First-principles data

r2SCAN gives neutral C on the Ge site (site 2 of 7) in CGe7 (Imm2, #44) (periodic cell with 32 atoms) a mean outward displacement of first-shell atoms from the defect site of -0.287 angstrom and a largest displacement magnitude among host-lattice atoms of 0.355 angstrom.

r2SCAN predicts that RhGe4 (P3121) has a volume per atom of 17.5 Å³ per atom.